## N replacing O, plus added F, near the interface of an amorphous Al<sub>2</sub>O<sub>3</sub> layer on amorphous InGaZnO<sub>4</sub>, 2.5 Å into the amorphous InGaZnO4 from interface 1
r2SCAN meta-GGA results
remark: one site in one model; includes a wider rearrangement of the stack; an unsure charge correction; not checked against measurements
E<sub>b</sub> (positive if bound) vs. interstitial F 6.3 Å into amorphous InGaZnO<sub>4</sub>, E<sub>F</sub> at the conduction band minimum of amorphous InGaZnO<sub>4</sub>: 0.44 eV